Calculated properties

Calculations on the aqueous cleavage of the B-N bond of B(NH2)2-NHB(NH2)2 (a cluster model of boron nitride) by HF with H3O⁺ (3 further explicit waters, etchant at 1 mol/L, its parts already together, associative path) with PBE0-D3(BJ)/SMD//B3LYP-D4 (remark: this method missed its lab check; probably overstates the barrier, as another protonated group would leave first) yield a Gibbs energy barrier at 25 °C (largest rise from the reactants or any minimum reached first) of 80.0 kJ/mol and a log10 of the Eyring rate per bond in s⁻¹ (25 °C, 1 mol/L of preassociated etchant) of -1.2.

Calculations on the gas-phase allyl/chloride exchange between (C5H5)Ni(C3H5) and BCl₃, forming (C5H5)NiCl and BCl₂CH₂CHCH₂ with transition-state theory with Eckart tunneling on PBE0-D3(BJ)//ωB97X-D3(BJ) (remark: not checked against measurements; spin-contaminated; needs a change of spin, so may be far slower) yield a log10 of the rate constant in cm³ molecule⁻¹ s⁻¹ (100 °C, singlet path, high-pressure limit) of -19.5, a log10 of the rate constant in cm³ molecule⁻¹ s⁻¹ (200 °C, singlet path, high-pressure limit) of -18.6, a log10 of the rate constant in cm³ molecule⁻¹ s⁻¹ (300 °C, singlet path, high-pressure limit) of -18.0 and a log10 of the rate constant in cm³ molecule⁻¹ s⁻¹ (400 °C, singlet path, high-pressure limit) of -17.5.